Formula & Symmetry & Case & expt. & Functional & Remark & Result \\
\hline
Sc3Pd2In4 & P-6 & neutral Sc-on-Pd antisite (next to 3 In and 6 Sc), 27-atom cell, from the pure elements & - & MACE-MPA-0 (machine-learned potential) & - & defect formation energy 2.52 eV \\
PtGe$_2$ (platinum digermanide) & Pnnm, orthorhombic & (110) slab, 8.5 Å thick film & - & r²SCAN+SOC & - & work function 4.37 eV \\
Ga3N2P & Cmc21 & (110) surface, 10.2 Å film & - & DFT-HSE06 & - & mean distance to the nearest neighbour 1.990 Å; distance between the film's outermost nuclei 9.173 Å; shortest distance between two atoms 1.845 Å \\
Ra$_2$TeF$_2$ & I4/mmm, tetragonal & - & - & DFT-PBEsol & - & bulk modulus 40 GPa \\
Cr2TaNbC4 & R-3m & (11-20) surface, 6.1 Å film & - & DFT-PBEsol & - & surface energy 3.11 J/m2 \\
Ga$_2$BN$_2$P & Imm2, orthorhombic & (100) slab, 8.0 Å thick film & - & r²SCAN+rVV10 & - & ionization energy 5.54 eV \\
Y2ZnIn & Fm-3m & (110) surface, 12.8 Å film & - & TM & doubtful: it includes the strain energy of another functional's geometry & surface energy 1.28 J/m2 \\
Si5C3 & P3m1 & neutral C vacancy (site 2 of 3), 32-atom cell, Si-rich & - & DFT (LDA) & doubtful: it includes the strain energy of another functional's geometry & defect formation energy -1.09 eV \\
ordered Hf$_{0.5}$Ti$_{0.5}$O$_2$ & Pnc2, orthorhombic & $\mathrm{Sc_{Ti}}$, 1 out of 4 & Hf0.5Ti0.5O2 (orthorhombic, Pbcn): optical gap 3.42 eV (film, annealed, indirect allowed transition, XPS Hf:Ti 0.38:0.62, optical absorption) & DFT (LDA) & doubtful: the moment doesn't fit the electron count, so bands are partly filled on this k-mesh & calculated widest gap near the Fermi level 3.118 eV; calculated gap between filled and empty levels 0.000 eV \\
ScHf$_2$N$_3$ & P$\bar{3}$m1, trigonal & (10$\bar{1}$0) slab, 8.2 Å thick film & - & SOGGA & doubtful: it includes the strain energy of another functional's geometry & surface energy 3.45 J/m2 \\
Ag$_4$Al$_3$ & Immm, orthorhombic & (100) slab, 6.1 Å thick film & - & v2-sregTM & doubtful & density of states within about 0.2 eV of the Fermi level 0.404 states/eV per atom \\
K2VCl3F & Immm & - & - & DFT-HSE06 & not the ground state & volume 23.9 Å³/atom \\
Ga$_3$Al$_2$PAs$_4$ & P1, triclinic & $\mathrm{V_{Al}}^{0}$ (next to 4 As), 30-site supercell, all Δμ = 0 relative to the elemental phases & - & DFT (LDA) & doubtful: it includes the strain energy of another functional's geometry & defect formation energy 4.05 eV \\
211 MAX phase vanadium aluminum carbide & - & $\mathrm{Cl_{C}}$, 1 out of 8 & - & DFT-PBEsol & - & substitution energy 3.13 eV \\
MgZn$_2$O$_3$ & Pmn2$_1$, orthorhombic & $\mathrm{Zn_{Mg}}^{0}$, 48-site supercell, all Δμ = 0 relative to the elemental phases & - & mBEEF & doubtful: it includes the strain energy of another functional's geometry & defect formation energy 2.59 eV \\
Al$_6$Ge$_5$ & R$\bar{3}$c, rhombohedral & $\mathrm{Si_{Al}}$, 1 out of 24 & - & vdW-DF2 & doubtful: it includes the strain energy of another functional's geometry & substitution energy 1.51 eV \\
LaAuZn$_2$In & I$\bar{4}$m2, tetragonal & (100) slab, 6.5 Å thick film & - & r²SCAN+D4+SOC & doubtful & density of states within about 0.2 eV of the Fermi level 0.708 states/eV per atom \\
BaSr5O6 & C2/m & S substituting for O (site 1 of 2), 1 in 18 & - & MS2 & - & calculated widest gap near the Fermi level 3.089 eV; calculated gap between filled and empty levels 3.089 eV \\
PdB$_{11}$Si$_4$ & P1, triclinic & pair in the far arrangement & - & DFT-PBEsol & doubtful: the reference from which the result counts may be unsound & interaction energy of the pair (negative for attraction) -1.795 eV \\
Cu$_4$InSb & F$\bar{4}$3m, cubic & $\mathrm{Cd_{Sb}}$, 1 out of 4 & - & PET-MAD-S 1.6+D3(BJ) (machine-learned potential) & - & substitution energy -0.90 eV \\
VCu$_2$ & I4/mmm, tetragonal & (100) slab, 8.8 Å thick film & - & DFT-r2SCAN & - & surface energy 2.13 J/m2 \\
Ta$_2$VMo$_3$ & P4/mmm, tetragonal & (101) slab, 9.0 Å thick film & - & r²SCAN+SOC & - & density of states within about 0.2 eV of the Fermi level 0.828 states/eV per atom \\
GdTaO$_4$ (gadolinium tantalate) & P2/c, monoclinic & $\mathrm{Re_{Ta}}$, 1 out of 4 & - & DFT-HSE06 & - & calculated gap between filled and empty levels 2.215 eV; net spin moment of the cell 30 μB; largest spin moment on one atom 6.952 μB \\
BaPbSr2Hf2S8 & Amm2 & - & - & DFT-r2SCAN & doubtful: the cell and its end members may not have kept one structure & energy of mixing from BaSrHfS4 and PbSrHfS4 in the Cmmm structure -3.238 meV/atom \\
NiPd$_7$Cu$_2$ & Amm2, orthorhombic & - & - & MACE-MPA-0 (machine-learned potential) & - & shear modulus (Hill average) 53.04 GPa; Young's modulus (Hill average) 142.0 GPa; highest zone-centre vibration of the computed cell 204.6 cm⁻¹; energy of mixing from Pd4Cu and Ni4Cu in the I4/mmm structure 7.919 meV/atom; Poisson's ratio (Hill average) 0.339; longitudinal speed of sound in a polycrystal 4.505 km/s \\
FeAs$_4$ & C2/m, monoclinic & (001) slab, 18.6 Å thick film & - & optPBE-vdW & - & calculated band gap 0.00 eV \\
ordered Ta$_{1.5}$Nb$_{1.5}$Pt & R32, rhombohedral & (10$\bar{1}$0) slab, 6.3 Å thick film & - & DFT-r2SCAN & - & work function 4.02 eV \\
SrAg$_3$Ga & I4mm, tetragonal & $\mathrm{Ga_{i}}^{0}$, cell size N$_{atoms}$ = 25 & - & DFT (LDA) & - & density of states within about 0.4 eV of the Fermi level 0.409 states/eV per atom \\
MoMn$_2$Ga & Fm$\bar{3}$m, cubic & (110) slab, 8.2 Å thick film & - & DFT-r2SCAN & doubtful & surface energy 1.70 J/m2 \\
NbNiSi$_2$ & P4/nmm, tetragonal & $\mathrm{Si_{Nb}}^{0}$, cell size N$_{atoms}$ = 32 & - & DFT-r2SCAN & doubtful & net spin moment of the cell 3.876 μB \\
RhCu$_5$ & P4/mmm, tetragonal & (110) slab, 11.0 Å thick film & - & DFT-PBEsol & - & density of states within about 0.2 eV of the Fermi level 0.782 states/eV per atom \\
orthorhombic nickel monosilicide & Pnma, orthorhombic & (001) slab, 5.5 Å thick film & bulk NiSi (Pnma): band gap 0 eV (metallic, no gap) & HSEsol & - & calculated band gap 0.00 eV \\